[r2SCAN] Ga8FeEr2 (P4/mmm, #123): gallium 4p occupation number per atom = 2.0, occupied Ga 4p band center relative to the Fermi level = -3.60 eV
[r2SCAN+rVV10] CeLaH2I4 (P-6m2, #187): hydrogen 1s occupation number per atom = 1.2, band center ε_1s − E_VBM of occupied H states = -3.21 eV, iodine 5p occupation number per atom = 5.2, band center ε_5p − E_VBM of occupied I states = -2.91 eV
[r2SCAN+rVV10] Rb2LiErCl6 (Fm-3m): rubidium 4p occupation number per atom = 6.0, band center ε_4p − E_VBM of occupied Rb states = -8.60 eV, erbium 5d occupation number per atom = 1.8, chlorine 3p occupation number per atom = 5.6, band center ε_3p − E_VBM of occupied Cl states = -1.24 eV
[r2SCAN] Sn6In2Ca (C2/m, #12): tin 5p occupation number per atom = 2.5, occupied Sn 5p band center relative to the Fermi level = -3.02 eV
[r2SCAN] TlGe3TaO9 (P-6c2): germanium 4p occupation number per atom = 0.9, band center ε_4p − E_VBM of occupied Ge states = -4.18 eV, tantalum 5d occupation number per atom = 2.3, band center ε_5d − E_VBM of occupied Ta states = -3.65 eV, oxygen 2p occupation number per atom = 5.0, band center ε_2p − E_VBM of occupied O states = -2.35 eV
[r2SCAN+U] MnBPO6H2 (P3221, #154): phosphorus 3p occupation number per atom = 1.1, band center ε_3p − E_VBM of occupied P states = -6.43 eV, oxygen 2p occupation number per atom = 5.0, band center ε_2p − E_VBM of occupied O states = -4.26 eV
[r2SCAN] In4Ni2Dy5 (Pbam, #55): dysprosium 5d occupation number per atom = 2.2, occupied Dy 5d band center relative to the Fermi level = -2.09 eV, nickel 3d occupation number per atom = 8.9, occupied Ni 3d band center relative to the Fermi level = -1.95 eV, indium 5s occupation number per atom = 1.1, occupied In 5s band center relative to the Fermi level = -5.89 eV
[r2SCAN+U] FeLuCsO3 (Cmcm, #63): cesium 5p occupation number per atom = 5.9, band center ε_5p − E_VBM of occupied Cs states = -9.09 eV, lutetium 5d occupation number per atom = 1.3, band center ε_5d − E_VBM of occupied Lu states = -4.12 eV, lutetium 4f occupation number per atom = 14, band center ε_4f − E_VBM of occupied Lu states = -3.57 eV
[r2SCAN+rVV10] C33H34BLiN2O6 (P1, #1): boron 2p occupation number per atom = 1.3, band center ε_2p − E_VBM of occupied B states = -5.11 eV, carbon 2p occupation number per atom = 2.8, band center ε_2p − E_VBM of occupied C states = -4.50 eV, oxygen 2p occupation number per atom = 4.7, band center ε_2p − E_VBM of occupied O states = -3.29 eV
[r2SCAN] Al3Ta2Zr4C3 (C2/c, #15): carbon 2p occupation number per atom = 3.2, occupied C 2p band center relative to the Fermi level = -3.77 eV
[r2SCAN] Nb3Sb3O13 (Cm): niobium 4d occupation number per atom = 2.5, band center ε_4d − E_VBM of occupied Nb states = -3.76 eV, antimony 5s occupation number per atom = 1.2, band center ε_5s − E_VBM of occupied Sb states = -6.11 eV, antimony 5p occupation number per atom = 1.3, band center ε_5p − E_VBM of occupied Sb states = -3.64 eV
[r2SCAN] LaRuAsO (P4/nmm): lanthanum 5d occupation number per atom = 1.4, occupied La 5d band center relative to the Fermi level = -4.13 eV, lanthanum 4f occupation number per atom = 0.2, occupied La 4f band center relative to the Fermi level = -3.28 eV, ruthenium 4d occupation number per atom = 7.5, occupied Ru 4d band center relative to the Fermi level = -2.29 eV
[r2SCAN+rVV10] Cs4HBrCl2 (P2/m): cesium 5p occupation number per atom = 6.0, band center ε_5p − E_VBM of occupied Cs states = -8.10 eV, hydrogen 1s occupation number per atom = 1.6, band center ε_1s − E_VBM of occupied H states = -0.09 eV, bromine 4p occupation number per atom = 5.8, band center ε_4p − E_VBM of occupied Br states = -2.25 eV
[r2SCAN] In4Pd3Rh (P4/mmm, #123): indium 5p occupation number per atom = 2.1, occupied In 5p band center relative to the Fermi level = -4.02 eV
[r2SCAN+U] Co2Cu4YCaSr4O14 (C2/m, #12): yttrium 4d occupation number per atom = 1.2, occupied Y 4d band center relative to the Fermi level = -3.17 eV, copper 3d occupation number per atom = 9.2, occupied Cu 3d band center relative to the Fermi level = -3.76 eV, cobalt 3d occupation number per atom = 6.9, occupied Co 3d band center relative to the Fermi level = -4.42 eV
[r2SCAN] GaBeCoTi (F-43m, #216): gallium 4p occupation number per atom = 2.4, band center ε_4p − E_VBM of occupied Ga states = -3.64 eV